Calculated properties

PBE0-D3(BJ)/SMD//B3LYP-D4 gives the aqueous oxidation of the Ge-Si bond in Ge(OH)3-SiH3, a cluster model of SiGe, by peracetic acid with HF (1 mol dm⁻³ preassociated etchant, 3 further water molecules treated explicitly, oxidation in more than one elementary step) (remark: this method missed its lab check; no saddle was found, so a constrained structure stands in for it) a Gibbs energy of the fifth transition state relative to the separated reactants (Si-O forms, 25 °C) of 1.5 kJ/mol and a Gibbs energy of the seventh transition state relative to the separated reactants (Si-F breaks and H transfer, 25 °C) of 35.7 kJ/mol.
LC-ωPBE-D3(BJ)/SMD//B3LYP-D4 gives H3O⁺-assisted hydrolytic cleavage of the Ge–O linkage of GeF3-OSiH3 (a molecular model of SiGe oxide) in water (3 additional explicit water molecules, 1 M etchant, associative mechanism) (remark: this method missed its lab check) a Gibbs energy of the fifth transition state relative to the separated reactants (Ge-O breaks, 25 °C) of 48.9 kJ/mol and a Gibbs energy of the product complex relative to the separated reactants (25 °C) of 2.6 kJ/mol.